rev-vdW-DF2 run on the reaction Zn(C2H5)2F* + MoF4* → Mo(C2H5)F4* + Zn(C2H5)F* on Mo(110) (remark: this method puts whole depositions too far uphill; a bond is so stretched that an adsorbate may be little more than its pieces) finished: reaction energy for separately adsorbed reactants and products = 0.12 eV
rev-vdW-DF2 run on the reaction Ru(CH3C(CH)CHC(CH2)CH3)* → Ru* + CH3C(CH)CHC(CH2)CH3* on Ru(0001) (remark: this method puts whole depositions too far uphill) finished: reaction energy for separately adsorbed reactants and products = -0.43 eV
optB88-vdW//r2SCAN+rVV10 run on amorphous SiO2 with 4.1 OH per nm², reaction O-H* + HfCp(NMe2)3 → O-Hf(C5H5)(NMe2)2* + HNMe2 (HfCp(NMe2)3 = (cyclopentadienyl)tris(dimethylamido)hafnium) at a full inhibitor layer of butylphosphonic acid (bound by BuPO3H2 + OH* → PC4H10O3* + H2O; 3.4 per nm²), 1.45 nm² cell (remark: not checked against measurements; one patch of a glass that a learned potential made; the separated products may be too high; the slab has a lower form) finished: ΔE, separated reactants → separated products = 0.09 eV